DFT results

| crystal | symmetry | system | method | result | measured |
|---|---|---|---|---|---|
| Pt3NiSi4 | Cm | - | PET-OMat-S (machine-learned potential) | volume per atom 15 Å³/atom | - |
| SnSi2GeO8 | P1 | - | DFT (PBEsol) | calculated bandgap 3.2 eV | - |
| brookite TiO2 | Pbca | (010) surface, 13.8 Å film | DFT (PBEsol) | ⟨dNN⟩ 1.865 Å; vertical distance between the film's topmost and bottommost nuclei 13.38 Å; minimum nearest-neighbour distance 1.784 Å | - |
| TaSnSe4 | C2/m | sheet, 2 layers | r²SCAN+rVV10 | electron work function 5.5 eV | - |
| RbPb2AsBr2(11-20) surface | #187 | 4.3-Å-thick slab | r²SCAN+rVV10 | γ_surf 0.3 J m⁻² | - |
| B-Nb2O5 | C2/c | neutral O vacancy (next to 3 Nb), 28-atom cell, O-rich | DFT (PBE) | E_f 5.7 eV | - |
| Cd2FeCoBr8 | - | freestanding sheet | PET-OMat-S (machine-learned potential) | alloy formation energy referenced to the corresponding CdFeBr4 and CdCoBr4 sheets -3.288 meV per atom | - |
| BaSrNb2O6 | #123 | - | DFT (PBEsol) | calculated bandgap 0.0 eV | - |
| GeSi2N4 | #122 | neutral vacant silicon site, 28-atom supercell | DFT (PBEsol) | total spin moment per cell 4 μB; highest spin magnetic moment among all atomic sites 0.248 μB | - |
| AuAgSn2 | P-3m1 | - | DFT-LDA | formation enthalpy -0.1 eV atom⁻¹ | - |
| NiCuIn | #156 | - | DFT (PBE) | density of states within about 0.2 eV of the Fermi energy 0.457 states/eV per atom | - |
| Sb2SeSTe | #10 | - | PBEsol+D3(BJ) | calculated direct band gap 0.387 eV | - |
| Ga4PAs2Sb | #25 | - | DFT (PBEsol) | B0 68 GPa | - |
| Zr3CN(0001) surface | #148 | 21.1-Å-thick slab | DFT-LDA | electron work function 4.8 eV | - |
| Rb4PCl | #31 | - | PET-OMat-S (machine-learned potential) | formation enthalpy -0.8 eV atom⁻¹ | - |
| GeSi2C2Sn | #156 | - | r2SCAN meta-GGA | density of states within about 0.4 eV of the Fermi energy 0.093 states/eV per atom | - |
| SnO2(100) surface | #137 | 7.2-Å-thick slab | RPBE | CBM depth below vacuum 6.2 eV | SnO2 (P42/mnm): electron affinity 4.45 eV |
| Pb4CdSTe4 | #160 | - | PET-OMat-S (machine-learned potential) | Voigt–Reuss–Hill shear modulus 5.41 GPa; Young's modulus (Voigt–Reuss–Hill average) 15.52 GPa; elastic constant C11 49.12 GPa; elastic constant C12 39.14 GPa; elastic constant C13 30.23 GPa; elastic constant C33 52.63 GPa | - |
| SnGe | #166 | - | DFT-LDA | formation enthalpy 0.0 eV atom⁻¹ | - |
| Mg14ZnAl | #38 | - | DFT (PBE) | density of states within about 0.4 eV of the Fermi energy 0.406 states/eV per atom | - |
| HfVO4(001) surface | #4 | 14.9-Å-thick slab | DFT (PBEsol) | γ_surf 2.5 J m⁻² | - |
| Mg2SiGeO6 | #8 | - | DFT (PBE) | a-axis length 11.03 Å; lattice constant b 2.911 Å; c-axis lattice parameter 6.437 Å | - |
| Sc4AlInN6 | #12 | - | r2SCAN meta-GGA | B0 213 GPa | - |
| cubic perovskite MgRbF3 | - | - | DFT (PBE) | B0 65 GPa | - |